[r²SCAN+rVV10] Bi2O4Zn (Cc, monoclinic): calculated density = 8.66 g cm⁻³, formation energy with respect to competing phases = 74 meV atom⁻¹, E_coh = 3.93 eV/atom
[r2SCAN] InTiWN2 (P-3m1), no spin: calculated density = 9.67 g cm⁻³, E_coh = 5.83 eV/atom, D(EF) = 0.337 per eV per atom
[r²SCAN+rVV10] Ag2PtS4Zn (P1, triclinic): calculated density = 6.44 g cm⁻³, formation energy with respect to competing phases = 46 meV atom⁻¹, E_coh = 3.71 eV/atom, D(EF) = 0.02 per eV per atom
[r2SCAN] HfInN3Zn (P63mc, hexagonal): calculated density = 8.39 g cm⁻³, E_coh = 4.72 eV/atom, D(EF) = 0.015 per eV per atom
[r²SCAN+U] AgF14Fe4 (C2/c, monoclinic): calculated density = 3.96 g cm⁻³, formation energy with respect to competing phases = 13 meV atom⁻¹
[vdW-DF3-opt2] AgSbTeS (Pnma): calculated density = 5.81 g cm⁻³
[r²SCAN+rVV10] GeLa6Rb2SnTe6 (Fm-3m, cubic): calculated density = 5.73 g cm⁻³, E_coh = 4.60 eV/atom, D(EF) = 0.054 per eV per atom
[r2SCAN] Cu5Zr3 (Cmcm, orthorhombic): calculated density = 7.70 g cm⁻³, formation energy with respect to competing phases = 79 meV atom⁻¹, E_coh = 4.67 eV/atom, D(EF) = 0.89 per eV per atom
[r2SCAN] MoN5Ta2 (C2, monoclinic): calculated density = 8.82 g cm⁻³, formation energy with respect to competing phases = 103 meV atom⁻¹, E_coh = 6.60 eV/atom
[r2SCAN] Ca2SnO4 (calcium orthostannate) (Cmmm, orthorhombic), NM calculation: calculated density = 4.15 g cm⁻³, E_coh = 5.34 eV/atom
[r2SCAN] CaP4 (P21/c): calculated density = 2.35 g cm⁻³, E_coh = 3.72 eV/atom
[r2SCAN] As2Ca3Mg2S2 (P-3m1, trigonal): calculated density = 3.03 g cm⁻³, formation energy with respect to competing phases = 26 meV atom⁻¹, E_coh = 4.07 eV/atom
[r²SCAN+U] FeGaO10Zn7 (R3m, rhombohedral): calculated density = 5.67 g cm⁻³, formation energy with respect to competing phases = 44 meV atom⁻¹
[r2SCAN] NiPd5Hg4 (P4/m): calculated density = 13.93 g cm⁻³, formation energy with respect to competing phases = 51 meV atom⁻¹, E_coh = 2.85 eV/atom, D(EF) = 0.38 per eV per atom
[r2SCAN] Cs2ZnSn (P3121): calculated density = 4.14 g cm⁻³, formation energy with respect to competing phases = 50 meV atom⁻¹, E_coh = 1.72 eV/atom
[r2SCAN] Ca(ClO4)2 (calcium perchlorate) (P-3, trigonal): calculated density = 2.26 g cm⁻³, formation energy with respect to competing phases = 103 meV atom⁻¹, E_coh = 3.16 eV/atom [observed: Ca(ClO4)2 (Pbca): density = 2.651 g/cm³ (298 K)]
[r²SCAN+rVV10] CaSb4Te4 (P-3m1, trigonal): calculated density = 5.91 g cm⁻³, formation energy with respect to competing phases = 46 meV atom⁻¹, E_coh = 3.06 eV/atom, D(EF) = 0.01 per eV per atom
[r2SCAN] Ti2C (dititanium carbide) (Pn-3m, cubic): calculated density = 3.79 g cm⁻³, formation energy with respect to competing phases = 905 meV atom⁻¹, E_coh = 5.51 eV/atom, D(EF) = 0.93 per eV per atom
[r2SCAN] In7Si (Fm-3m): calculated density = 6.95 g cm⁻³, E_coh = 2.51 eV/atom, D(EF) = 0.45 per eV per atom
[r²SCAN+rVV10] Bi2S5Sn (R-3m, rhombohedral): calculated density = 5.82 g cm⁻³, formation energy with respect to competing phases = 124 meV atom⁻¹, E_coh = 3.35 eV/atom
[r2SCAN] CoPd9Tl2As2 (Cmm2): calculated density = 11.46 g cm⁻³, formation energy with respect to competing phases = 64 meV atom⁻¹, E_coh = 3.96 eV/atom, D(EF) = 0.18 per eV per atom
[r²SCAN+U] LuO6V2 (P-1, triclinic): calculated density = 5.89 g cm⁻³, formation energy with respect to competing phases = 65 meV atom⁻¹
[r²SCAN+U] BCoMnO5 (P21/c, monoclinic): calculated density = 4.99 g cm⁻³, formation energy with respect to competing phases = 37 meV atom⁻¹
[r2SCAN] GaN6Ta3 (C2, monoclinic): calculated density = 9.34 g cm⁻³, formation energy with respect to competing phases = 169 meV atom⁻¹, E_coh = 6.52 eV/atom
[r²SCAN+rVV10] InRu2Sb5 (Cc, monoclinic): calculated density = 8.30 g cm⁻³, formation energy with respect to competing phases = 112 meV atom⁻¹, E_coh = 3.91 eV/atom
[r²SCAN+rVV10] BInSe5Sn (P-1, triclinic): calculated density = 5.63 g cm⁻³, formation energy with respect to competing phases = 54 meV atom⁻¹, E_coh = 3.62 eV/atom, D(EF) = 0.13 per eV per atom
[r²SCAN+rVV10] CoAu2Mo2Te5 (R-3m): calculated density = 9.01 g cm⁻³, formation energy with respect to competing phases = 130 meV atom⁻¹, E_coh = 3.80 eV/atom, D(EF) = 0.30 per eV per atom
[r2SCAN] MnMoN (P4/nmm, tetragonal): calculated density = 8.17 g cm⁻³, formation energy with respect to competing phases = 161 meV atom⁻¹, E_coh = 4.85 eV/atom, D(EF) = 0.48 per eV per atom
[r2SCAN] Fe7IrNb8Sb8 (Imm2, orthorhombic): calculated density = 8.97 g cm⁻³, formation energy with respect to competing phases = 226 meV atom⁻¹, E_coh = 4.72 eV/atom, D(EF) = 0.25 per eV per atom
[r2SCAN] GeKSe3 (Cc, monoclinic): calculated density = 3.75 g cm⁻³, E_coh = 3.18 eV/atom
[r2SCAN] BiTa7 (Pm-3, cubic): calculated density = 16.28 g cm⁻³, E_coh = 7.19 eV/atom, D(EF) = 0.451 per eV per atom
[r2SCAN] delta-titanium hydride: calculated density = 3.88 g cm⁻³, formation energy with respect to competing phases = -60 meV atom⁻¹, E_coh = 3.66 eV/atom, D(EF) = 0.50 per eV per atom [observed: density = 3.75 g/cm³ (fcc); TiH2 (phase not stated): cohesive energy = 3.59 eV per atom]